crystal; space group; case; method; energy of substitution [eV]
SrBaGeSe4; P21/m; Pb-on-Ge substitution (PbGe), 1 out of 4; GGA-PBEsol; 1.29